Simulation summary

amorphous In-Zn-O with In:Zn = 2:1, O atom (bonded to 3 In and 1 Zn at 1.97 to 2.18 Å), quenched sample no. 1, free of defects / r2SCAN with semicore states (remark: such values missed their lab check; a learned potential made the glass) / quadrupole coupling C_Q of ¹⁷O: -1.40 MHz
vacuum-separated ZrO₂ (1̄11) slab containing 5 cation layers and constructed from the monoclinic structure (space group P21/c), surface loading of 3 NH₃ for every 44 Å² of each face / one-shot HSE06 on r2SCAN+rVV10 orbitals and geometries (remark: this method missed its lab check; sensitive to the arrangement of H; the k-mesh can miss a band edge) / ionisation energy (from the bulk band edge, mean of both faces): 5.35 eV
Nb_Ti at the 180° (100) domain wall in tetragonal PbTiO₃, coherently strained on SrTiO₃, defect in the +1 charge state at (0.5, 0.5, 0.5) of the non-polar reference cell, areal defect density on the wall 1/145 Å⁻², flat-wall migration / r2SCAN+rVV10 (remark: not checked against measurements) / barrier for the same area of wall without the defect: 0.753 eV
monoclinic HfO2 (P21/c), Ba on Hf's site next to Si on Hf's site, charge -2, C1 symmetry, local vibrational mode: the 2nd highest of 2, mainly a stretch of O-Si / RPBE at r2SCAN's lattice (remark: its lab check passed, but had no case like this) / harmonic wavenumber: 865 cm-1
amorphous In-Ga oxide (In:Ga = 2:1), O atom (bonded to 3 In and 1 Ga; 3.11 Å from the defect) at an O vacancy holding two H (charge 0; as two H on metals; the missing O was bonded to 4 In; nearest metals In at 2.1 Å, In at 2.2 Å, In at 2.6 Å, In at 2.6 Å and In at 3.5 Å) / DFT-r2SCAN (remark: not checked against measurements; a learned potential made the glass; with the core hole its sign may differ) / initial-state O 1s binding-energy shift (relative to its element's mean in the defect-free film): -0.01 eV / initial-state O 1s binding-energy shift (relative to the same atom without the defect): -0.01 eV
CHCO(ads) → CHC(ads) + O(ads) on Rh(111) at a CH₃C precoverage of 6.0 nm⁻², 1.01 nm² surface supercell / optB88-vdW//rev-vdW-DF2 (remark: the same calculation in rev-vdW-DF2 missed its lab check on clean surfaces' barriers) / activation barrier from the adsorbed reactant: 2.46 eV / reverse activation barrier from the separately adsorbed products: 1.46 eV / energy of the transition state less that on the clean surface, both relative to the gas: 0.57 eV
MoSi₂, ledge along [11̄0] on the (110)-oriented surface, C11b structure, unreconstructed, one layer high, from the vicinal (2 2 -1) surface with terraces 15.6 Å wide, second lowest-energy edge termination in PBEsol at midway chemical potentials, whose least coordinated atom is Si with 5 neighbours, stoichiometric, mean over the Si atoms with 8 neighbours within 3.13 Å / DFT-PBEsol / outward displacement from the bulk site (normal to the vicinal surface): -0.03 Å / mean change in its bond lengths from the bulk: -0.4 %
amorphous InGaZnO4 of low density (4.75 g/cm³), In atom (bonded to 6 O; 2.76 Å from the defect) at interstitial H (charge -1; as a hydroxyl; nearest metals Zn at 2.3 Å, Ga at 2.3 Å, In at 2.6 Å, In at 2.8 Å and In at 2.8 Å) / DFT-r2SCAN (remark: such values missed their lab check, which had only other elements; a learned potential made the glass; it may ionize in a larger cell; metals trap two of the electrons, and in HSE06 such forms are almost never as stable as charge +1; includes a lasting rearrangement of the glass) / quadrupole coupling C_Q of ¹¹⁵In: 249 MHz / field-gradient asymmetry η: 0.66
vacuum-separated Hf₀.₅Zr₀.₅O₂ (011) slab containing 8 cation layers and constructed from the monoclinic structure (space group P21/c), 2×1 slab model, Hf and Zr on alternating atomic planes, nothing adsorbed / r2SCAN+rVV10 (remark: not checked against measurements) / mean bond length in cation layer 1 (counted from the surface, mean of both faces): 2.070 Å / mean bond length in cation layer 2 (counted from the surface, mean of both faces): 2.128 Å / mean bond length in cation layer 3 (counted from the surface, mean of both faces): 2.131 Å / mean bond length in cation layer 4 (counted from the surface, mean of both faces): 2.136 Å
dissociation of adsorbed NH₃ into adsorbed NH₂ and H on C-precovered Mo(321) (9.0 C atoms per nm²), 1.11 nm² surface supercell / rev-vdW-DF2 (remark: the surface itself rearranges; the search may have missed a lower arrangement of the layer; may include a further rebuilding of the surface) / N-H distance in the transition state (breaking bond): 1.34 Å / magnitude of the transition state's imaginary frequency (rigid slab): 1253 cm-1 / net Bader charge on the adsorbate in the transition state: -0.29 e / zero-point correction to the forward barrier: -0.18 eV
gas-phase reaction Zn(NMe2)2 → ZnH(NMe2) + MeN=CH2 / ωB97M(2)//PBE0-D3(BJ) (remark: not checked against measurements) / reaction enthalpy at 298 K: 95.9 kJ/mol
the aqueous half-reaction [Ru(NO3)(H2O)5]²⁺ + e⁻ ⇌ [Ru(NO3)(H2O)5]⁺, ligand, in any protonation state: nitrate / r2SCAN-D4/SMD//B3LYP-D4 with 12 explicit outer waters (remark: the method's mean absolute error on like measurements is 0.30 V) / standard reduction potential vs SHE: -0.04 V
ordered PbZr₀.₅Ti₀.₅O₃ (R3m), Zn-on-Pb substitution, 3a site, 9-fold coordinated by O, average neighbour distance 2.77 Å, with elemental reservoirs / rev-vdW-DF2 with HSE06 band edges (remark: not checked against measurements) / formation energy with Fermi level in mid gap: 0.90 eV / most stable charge with Fermi level in mid gap: 0.00 e
CH₄ adsorbed on fluorinated β-Ga₂O₃(010) with 2.9 terminal and 8.7 bridging F per nm², 0.73 intact molecules per nm² / r2SCAN+rVV10 (remark: not checked against measurements; the surface is metastable, as it has a lower form) / adsorption energy (negative if bound): -0.28 eV
gas-phase dissociation Zr(CH2tBu)Cl3 → Zr(CH2tBu)Cl2 + Cl / B2GP-PLYP-D3(BJ)//ωB97X-D3(BJ) (remark: not checked against measurements) / bond dissociation energy at 0 K: 5.18 eV
a-Si₃N₄ with 4.3 NH₂/nm² and 4.3 NH/nm², benzotriazole adsorbed, 1.16 nm² surface unit cell / transition-state theory on ωB97M-V//r2SCAN+rVV10 (remark: not checked against measurements; one patch of a glass that a learned potential made; the slab has a lower form) / Arrhenius activation energy of molecular desorption (250 °C): 1.03 eV / log10 of the rate constant of molecular desorption in s⁻¹ (150 °C): 4.8 / log10 of the rate constant of molecular desorption in s⁻¹ (250 °C): 7.2 / log10 of the rate constant of molecular desorption in s⁻¹ (350 °C): 8.8 / log10 of the rate constant of molecular desorption in s⁻¹ (450 °C): 9.9
H substituting for O in a stack of monoclinic HfO₂(010) sandwiched between W(110) electrodes with 5.6 extra O atoms/nm², interface 1, 1.8 Å from the electrode's outermost plane, site bonded to 2 Hf and 2 W, 9.4×10¹³ /cm² / LAK (remark: one site in one model; includes a wider rearrangement of the stack; not checked against measurements) / formation energy at the electrode's Fermi level (against H2 molecules and O2 molecules): 4.03 eV
H-passivated Ge(100)-2×1 with each dimer atom bonded to one H, reaction Ge-H* + SiH3Me → Ge-SiH2Me* + H2 (SiH3Me = methylsilane), 1.28 nm² surface unit cell, gas-phase pressure of 10 Pa / transition-state theory on r2SCAN+rVV10 (remark: not checked against measurements; other bonds change too) / log10 of the prefactor of desorption of the gaseous product in s⁻¹ (250 °C): 12.4 / log10 of the rate constant of desorption of the gaseous product in s⁻¹ (250 °C): 12.8
the aqueous cleavage of the Y-O bond of Y(OH)2(H2O)-OSi(OH)3 (a cluster model of a silicate of Y) by HCl, 3 further explicit waters, etchant at 1 mol/L, its parts already together, a path on which the metal first binds the new group / PBE0-D3(BJ)/SMD//B3LYP-D4 (remark: this method missed its lab check; the metal has fewer neighbors than in many solids, so may react far more easily than its film; the metal may hold too few waters; ωB97M-V's barriers on metals are below measured ones; forms with a further bridge, which can be much lower, were left out) / Gibbs energy barrier at 25 °C (largest rise from the reactants or any minimum reached first): 36.6 kJ/mol / log10 of the Eyring rate per bond in s⁻¹ (25 °C, 1 mol/L of preassociated etchant): 6.4
EtCOOH adsorbed on Si0.5Ge0.5(100)-(2×1), with one H on each dimer atom, 0.82 intact molecules per nm² / r2SCAN+rVV10 (remark: one random arrangement of the alloy; at best metastable, as a reacted form is lower in r2SCAN+rVV10) / deformation energy of the surface: 0.06 eV / deformation energy of the adsorbate: 0.01 eV / interaction energy of the deformed adsorbate and surface: -0.45 eV / nonlocal dispersion term of the adsorption energy: -0.30 eV
reaction SiOC(CH3)(CHC(CH3)(O))* → acac* + Si* on Si-terminated MnP-type RhSi(011) (axes b < a < c), acac: acetylacetonate / optB88-vdW//rev-vdW-DF2 (remark: the same calculation in rev-vdW-DF2 missed its lab check) / activation barrier from the adsorbed reactant: 0.89 eV
surface reaction SiH₃Cl_ads → SiH₃_ads + Cl_ads on Ti₅Si₃(0001), Si/Ti termination / r2SCAN+rVV10//rev-vdW-DF2 (remark: the same calculation in rev-vdW-DF2 missed its lab check; run without spin, with rev-vdW-DF2's change with spin added; the program warned about an electronic state; an earlier saddle may be higher; it probably has a faster way to split; no saddle, and the path may rise further) / energy of the proposed path's top above the adsorbed reactant: 0.06 eV / energy of the proposed path's top relative to the gas-phase reactant: -2.73 eV
AlAs (F-43m), N on As's site at the antiphase boundary on (110), after sliding sideways from the ideal structure, charge 0 / DFT-r2SCAN / distance from N to its nearest atom (on the site nearest the fault plane): 1.997 Å / distance from N to its nearest atom (far from the fault): 2.022 Å / relaxation volume (far from the fault): -34.0 Å³
amorphous SiO₂ with 4.1 OH/nm², H2 adsorbed on a full inhibitor layer of bis(dimethylamino)dimethylsilane (bound by SiMe2(NMe2)2 + H* → SiC4H12N* + C2H7N; 2.1 per nm²), 1.45 nm² surface unit cell, gas-phase pressure of 10 Pa / transition-state theory on ωB97M-V//r2SCAN+rVV10 (remark: r2SCAN+rVV10 missed its lab check on layers' densities and losses; one patch of a glass that a learned potential made; the slab has a lower form) / log10 of the equilibrium fractional coverage by the intact molecule, ignoring reactions (250 °C): -8.3